Simulation summary

| formula | symmetry | functional | V/N [Å^3/atom] |
|---|---|---|---|
| tetragonal CaCu4Al8 | I4/mmm, No. 139 | r2SCAN+rVV10 | 15.0 |
| NdTh2Pd2Si4 | C2/m | r2SCAN | 21.1 |
| triclinic Ag7Cd4ZnGe4S16 | P1, No. 1 | r2SCANh | 23.0 |
| monoclinic RaCoO3 | C2/m, No. 12 | r2SCAN | 13.3 |